CaIrGa3 (space group I4mm) by GGA-PBEsol → elastic constant C33 140.0 GPa, elastic constant C44 27.16 GPa, Poisson's ratio (Hill average) 0.360, longitudinal speed of sound in a polycrystal 3.852 km/s, transverse speed of sound in a polycrystal 1.800 km/s, elastic Debye temperature 226.2 K
MgTiPd$_{14}$ (space group No. 123), neutral magnesium-on-palladium antisite defect (site 4 of 5), 32-atom cell, from the pure elements by GGA-PBEsol → formation energy -0.8 eV
Fe$_2$Pt$_5$Ni$_3$ (space group No. 123) by DFT-LDA → density of states within about 0.4 eV of the Fermi level 1.415 states/eV per atom, spin polarisation near the Fermi level 5.92 %, largest spin moment on one atom 2.544 μB
Sr3Ca4, (101) film, about 9 Å thick ({710} on the underlying cubic axes), with Y for the outermost Ca by GGA-PBEsol → density of states within about 0.2 eV of the Fermi level 1.933 states/eV per atom
Na$_2$AgCl$_3$ (space group No. 71) by PET-MAD-S 1.6 (machine-learned potential) → bulk modulus 35 GPa
(110) Pb$_3$SnS$_2$Se$_2$ surface (space group No. 123), 11.9 Å film by PET-OMat-S (machine-learned potential) → surface energy 0.1 J/m2
TiCoAl$_4$ (space group No. 38), neutral interstitial carbon, 36-atom cell, from the pure elements by vdW-DF2 (remark: doubtful: it includes the strain energy of another functional's geometry) → formation energy 1.6 eV
MgLaPtGe2 (space group I-4m2) by HSE06 hybrid DFT → density of states within about 0.4 eV of the Fermi level 0.204 states/eV per atom
Sc$_6$Ga$_2$N (space group No. 225), aluminum incorporated on the gallium sublattice, 1 in 8 by r2SCAN meta-GGA → lattice constant a 8.787 Å, mean distance from the doped site to its 12 nearest neighbours 3.112 Å, change in volume per atom 0.414 %
CsF$_2$ (space group No. 139) by HSE06 hybrid DFT → density of states within about 0.4 eV of the Fermi level 0.453 states/eV per atom
C15 TiCo$_2$, rhenium incorporated on the titanium sublattice, 25% Re by r2SCAN meta-GGA → density of states within about 0.4 eV of the Fermi level 0.989 states/eV per atom, spin polarisation near the Fermi level -41.18 %, net spin moment of the cell 10.92 μB, largest spin moment on one atom 1.700 μB
LiMnCl$_3$ (space group No. 148) by HSE06 hybrid DFT → calculated band gap 5.0 eV
(10$\bar{1}$0) Ta$_2$RuFe$_3$ surface (space group No. 194), 8.2 Å film by GGA-PBEsol → surface energy 3.3 J/m2
SbSeCl (space group P63mc), sheet, 2 layers by PET-MAD-S 1.6+D3(BJ) (machine-learned potential) → cleavage energy 0.3 J/m2
VWRh$_6$ (space group No. 187) by r2SCAN+SOC → density of states within about 0.4 eV of the Fermi level 0.681 states/eV per atom
(10$\bar{1}$1) BaCaBiBr surface (space group No. 166), 4.5 Å film by optB88-vdW → calculated smallest direct gap 1.596 eV
Hf5TiN6 (space group P-6m2), neutral Ti vacancy, 48-atom cell, from the pure elements by mBEEF (remark: doubtful: it includes the strain energy of another functional's geometry) → formation energy 3.7 eV
SiC$_3$O$_8$ (space group No. 5) by GGA-PBEsol → formation energy -1.4 eV/atom
C$_3$Se$_2$Cl$_4$ (space group No. 11), neutral vacant chlorine site (site 3 of 3), 36-atom cell by MGGAC → net spin moment of the cell 1 μB, largest spin moment on one atom 0.503 μB
YClBr$_2$ (space group No. 12) by HISS → calculated band gap 5.6 eV
LaFeCoAsN (space group No. 36) by PBEsol+DMFT → largest lasting moment of a d shell in the paramagnet 0.981 μB, largest instantaneous moment of a d shell 2.027 μB, mass enhancement of the quasiparticles 1.857
(110) zircon-type LuCrO$_4$ surface, 4.9 Å film by HSE06 hybrid DFT → calculated band gap 2.4 eV
SiBi$_4$Te$_7$ (space group No. 164), tin incorporated on the bismuth sublattice (site 1 of 2), 1 in 16 by DFT-LDA → calculated gap between filled and empty levels 0.000 eV
CuBiTe$_3$ (space group No. 36) by HSE06 hybrid DFT → formation energy -0.2 eV/atom
ZrMoS2Te2 (space group P3m1), neutral Zr vacancy, 24-atom cell, from the pure elements by HSE06 hybrid DFT (remark: doubtful: it includes the strain energy of another functional's geometry) → formation energy 4.4 eV
In2Ga2BAs5 (space group Cm), neutral In interstitial, 50-atom cell by PBEsol+D3 (remark: doubtful) → net spin moment of the cell 0.332 μB, largest spin moment on one atom 0.023 μB
(001) Ti$_2$Ge surface (space group No. 139), 7.1 Å film by PET-OMat-S (machine-learned potential) → surface energy 1.4 J/m2
(10$\bar{1}$0) La$_2$Pd$_6$Al surface (space group No. 164), 14.9 Å film by HSE12s (remark: doubtful: it includes the strain energy of another functional's geometry) → surface energy 1.3 J/m2
MoPt$_2$Si$_3$ (space group No. 26), silver incorporated on the platinum sublattice (10-fold site), 1 in 8 by GGA-PBEsol → substitution energy 2.0 eV
Sr$_2$Pt$_4$Ga$_3$Sn (space group No. 115), cadmium incorporated on the tin sublattice, 1 in 4 by HSE06 hybrid DFT → substitution energy 0.6 eV
Co$_2$Ni$_4$Cu$_3$Pt (space group No. 5) by r2SCAN meta-GGA → density of states within about 0.4 eV of the Fermi level 0.889 states/eV per atom, spin polarisation near the Fermi level -60.28 %, largest spin moment on one atom 2.004 μB, energy of mixing from CoNi2Cu2 and CoNi2Pt2 in the Imm2 structure -7.070 meV/atom
Si$_4$C$_3$Ge (space group No. 25) by r2SCAN meta-GGA → lattice constant a 3.121 Å, lattice constant b 6.751 Å, lattice constant c 4.671 Å